Mn₂OF₃ (P1̄) was studied in r2SCAN+U, where its ρ equals 4.56 g/cm^3 and its formation energy with respect to competing phases equals 85 meV/atom.
KLi₂As (Pmmn) was studied in DFT (r2SCAN), where its ρ equals 2.28 g/cm^3, its formation energy with respect to competing phases equals -11 meV/atom and its E_coh equals 2.44 eV/atom.
BaB₂Se₄ (P4/nbm) was studied in DFT (PBE), where its ρ equals 4.46 g/cm^3 and its E_coh equals 4.28 eV/atom.
Cs₂AgPtCl₅ (P4/mmm) was studied in DFT (r2SCAN), where its ρ equals 4.57 g/cm^3, its formation energy with respect to competing phases equals 12 meV/atom and its E_coh equals 3.23 eV/atom.
Within DFT (r2SCAN), Ba₃Ga₄O₉ (C2) is found to have a ρ of 4.93 g/cm^3, a formation energy with respect to competing phases of 72 meV/atom and an E_coh of 5.11 eV/atom.
Within r2SCAN+rVV10, ordered YBr₀.₅Cl₂.₅ (Amm2) is found to have a ρ of 2.90 g/cm^3, a formation energy with respect to competing phases of 99 meV/atom and an E_coh of 4.59 eV/atom.
Within DFT (r2SCAN), LiCoSe (Pmma) is found to have a ρ of 5.15 g/cm^3, an E_coh of 3.57 eV/atom and a density of states at the Fermi energy of 0.155 per eV per atom.
Experiment gives HgBr2 (Cmc21) a density of 6.11 g/cm³ (298 K). HgBr₂ (Cmc2₁) was studied in r2SCAN+D4, where its ρ equals 6.08 g/cm^3 and its formation energy with respect to competing phases equals -135 meV/atom.
ThC₈ (Pmmm) was studied in r2SCAN+rVV10, where its ρ equals 6.19 g/cm^3, its formation energy with respect to competing phases equals 160 meV/atom, its E_coh equals 7.53 eV/atom and its density of states at the Fermi energy equals 0.23 per eV per atom.
Ba₂VCl₆ (Fm3̄m) was studied in DFT (PBE), where its ρ equals 3.84 g/cm^3, its formation energy with respect to competing phases equals 84 meV/atom and its E_coh equals 4.05 eV/atom.
Within DFT (PBE), LaAu3 (P63/mmc) is found to have a ρ of 13.20 g/cm^3, an E_coh of 4.03 eV/atom and a density of states at the Fermi energy of 0.41 per eV per atom.
Sr2CuZnO4 (P4/mmm) was studied in DFT (r2SCAN), where its ρ equals 5.68 g/cm^3, its formation energy with respect to competing phases equals 97 meV/atom and its E_coh equals 4.59 eV/atom.